Computed values

Within PBEsol on HSE06 geometries, Ga on Al's site next to Zr on Al's site in α-Al2O3 (R-3c) (charge 0, spin 1/2, about C1 symmetry) (remark: this charge is never the stable one) is found to have a combined contribution of all aluminum atoms to the net spin magnetisation of 0.04 electrons, a combined contribution of all gallium atoms to the net spin magnetisation of 0.00 electrons, a combined contribution of all oxygen atoms to the net spin magnetisation of 0.29 electrons and a combined contribution of all zirconium atoms to the net spin magnetisation of 0.66 electrons.

the dissociation SiH2I2* → SiHI2* + H* on the mixed Ni/Si-terminated NiSi(111) surface precovered with 1.9 dmap per nm² (1.54 nm² cell, dmap: 1-dimethylamino-2-propoxide) was studied in RPBE//rev-vdW-DF2 (remark: the layer rearranges into a lower form than its reference; the layer has a lower arrangement that the search missed), where its reverse activation energy relative to the separately adsorbed products equals 0.47 eV.

Within DFT (r2SCAN), the (V_N–Si_Al) defect complex in 2H-AlN (charge -1, Cs symmetry, local vibrational mode: the 2nd highest of 2, in a phonon gap) is found to have a fraction of the mode's kinetic energy on an N atom 1.86 Å from the defect's Si (larger fraction of 2 such atoms) of 0.26, a fractional contribution to the mode's kinetic energy from the smaller contributor of 2 nitrogen atoms 1.86 Å from the defect's silicon of 0.16, a KE(defect Si)/KE(mode) of 0.10, a squared amplitude of the normalized mass-weighted eigenvector on a nearby N atom (larger value of 2 such atoms) of 0.08 and a fractional contribution of a nearby nitrogen atom to the kinetic energy of the mode (lesser of 2 such contributions) of 0.07.

Within PBE0-D3(BJ)//ωB97X-D3(BJ), an intermediate of the gas-phase ligand exchange Ta((CH3)3CN)(N(CH3)2)3 + Al(CH3)2Cl → Ta((CH3)3CN)(N(CH3)2)2Cl + Al(N(CH3)2)(CH3)2 (singlet, with both the old and the new bonds) (remark: not checked against measurements) is found to have a ΔH_298 with respect to the isolated reactants of -142.7 kJ mol⁻¹.

Within DFT-PBEsol, Cl on an interstitial site at the 90° (edge) 1/2⟨110⟩ dislocation in Ag (Fm-3m, no. 225) (b = 1/2⟨110⟩, line direction ⟨112⟩, slip plane (111), defect spacing of 9.9 Å along the line) is found to have a distance between Cl and its closest neighboring atom at the core of 2.50 angstrom, a Loewdin partial charge of the chlorine atom at the dislocation core of -0.43 e, a distance from the dislocation core center to the most stable site of 1.4 angstrom and an excess Voronoi volume of its most stable site in the clean dislocation core of 2.8 %.

In on Hf's site near the interface of amorphous HfO2 on amorphous In3GaZn2O8 (2.1 Å into the amorphous HfO2 from interface 1, at a site bonded to 8 O) was studied in hybrid DFT (HSE06) (remark: one site in one model), where its net spin magnetic moment in charge state +1 equals 0.00 μ_B, its shortest interatomic distance from the In atom to a bonded neighbour, O, charge state +1 equals 2.032 angstrom and its IAO charge of the In atom, charge state +1 equals 1.13 e.

Within harmonic transition-state theory on r²SCAN+rVV10//rev-vdW-DF2, the reaction Si3H8* → SiH3SiH2SiH2* + H* on Si-terminated IrSi(011) (axes b < a < c) precovered with 5.1 F per nm² (1.57 nm² cell) (remark: the same calculation in rev-vdW-DF2 missed its lab check on clean surfaces' barriers; any barrier to entering the layer is left out) is found to have a log10 γ (reaction probability per gas-phase collision with the surface, no blocking by the layer, 300 °C) of 0.0.

the elementary step CH3CH2CH2C* + * → CH3CH2CHC* + H* on Ni2Al3(10-11) with Al termination was studied in optB88-vdW//rev-vdW-DF2 (remark: not checked against measurements), where its reaction energy at infinite separation of the adsorbed species equals 0.21 eV.